When CCHCHCCHC adsorbed on Si-terminated C54-TiSi2(111) is calculated with rev-vdW-DF2 (remark: the surface itself rearranges), the d$_{min}$(C–Si), adsorbate C to surface Si is 1.88 Å, the d$_{min}$(C–Ti), adsorbate C to surface Ti is 2.28 Å, the d$_{max}$(C-C) within the adsorbate is 1.46 Å and the longest C-H bond length in the adsorbate is 1.10 Å.

When the cyclo-C(CCH$_3$)CCCHCH adsorption structure on NiSi(111) with Ni/Si surface termination is calculated with rev-vdW-DF2, the d$_{min}$(C–Si), adsorbate C to surface Si is 1.88 Å, the d$_{min}$(C–Ni), adsorbate C to surface Ni is 2.10 Å and the d$_{max}$(C-C) within the adsorbate is 1.50 Å.

We ran rev-vdW-DF2 on CH2CH adsorbed on Si-terminated CoSi2(111) and found that its d$_{min}$(C–Si), adsorbate C to surface Si is 1.85 Å, its d$_{min}$(C–Co), adsorbate C to surface Co is 2.02 Å, its adsorbate C–H bond length is 1.10 Å and its internal C-C bond length of the adsorbate is 1.44 Å.

When the Si-terminated MoSi$_2$(10$\bar{1}$1) slab (hexagonal bulk structure) with CH$_3$C(CH$_2$)N adsorbed is calculated with rev-vdW-DF2, the d$_{min}$(C–Si), adsorbate C to surface Si is 1.99 Å, the d$_{min}$(N–Si), adsorbate N to surface Si is 1.83 Å, the d$_{min}$(N–Mo), adsorbate N to surface Mo is 2.16 Å, the longest C-H bond length in the adsorbate is 1.11 Å, the internal C-C bond length of the adsorbate is 1.50 Å and the adsorbate C–N bond length is 1.30 Å.